According to r2SCAN, Cs4AmO6 (R-3c) has a nearest neighbours (Am–O) of 1.96 Å and a nearest neighbours (Cs–O) of 2.98 Å. At the HSE06 level, Fr2KLaCl6 (Fm-3m) shows a computed band gap of 6.22 eV. At the r2SCAN level, NbMo2B4 (Immm) shows a nearest neighbours (B–B) of 1.82 Å, a nearest neighbours (Mo–B) of 2.31 Å and a nearest neighbours (Nb–B) of 2.41 Å. At the r²SCAN+U level, SrAlCr2O8 (Cm) shows an electrons per atom (filled shells, Al 3p) of 0.6, a band centre from the Fermi level (filled shells, Al 3p) of -6.71 eV, an electrons per atom (filled shells, Cr 3d) of 3.9, a band centre from the Fermi level (filled shells, Cr 3d) of -5.78 eV, an electrons per atom (filled shells, O 2p) of 4.8 and a band centre from the Fermi level (filled shells, O 2p) of -4.60 eV. According to r²SCAN shifted to the HSE06 gap, AgGe2BO6 (C2/c) has an onset of direct absorption at 1 per μm of 4.53 eV, a computed onset above band gap of 0.96 eV, an onset of direct absorption at 10 per μm of 5.94 eV, a direct absorption at 589 nm of 0.00 per μm and an efficiency of an ideal solar cell 0.5 μm thick by direct absorption of 0.1 %. At the r2SCAN level, BaSrW2O8 (I-4m2) shows a quadrupole coupling size (Sr) of 16.0 MHz and a highest NQR line (Sr) of 2.67 MHz. According to r²SCAN+rVV10, Y6C2O (C2/m) has a mean Bader charge (Y) of 1.17 e, a mean Bader charge (C) of -2.43 e and a mean Bader charge (O) of -1.58 e. At the r2SCAN level, CaRuSn2 (Cmcm) shows a permittivity at 633 nm (ε1) of 2.0 and a permittivity at 633 nm (ε2) of 13. At the r2SCAN level, HfTi5Zn4 (P4/mmm) shows a volume of 16.2 Å³/atom. According to r²SCAN+rVV10, BaGeP2 (C2/c) has a nearest neighbours (Ge–P) of 2.32 Å and a nearest neighbours (Ba–P) of 3.15 Å. According to r2SCAN, YSc2Cu2 (Cmcm) has a density of 5.08 g/cm³. According to r2SCAN, MgCu5Zn7 (Imm2) has a permittivity at 633 nm (ε1) of -28 and a permittivity at 633 nm (ε2) of 25.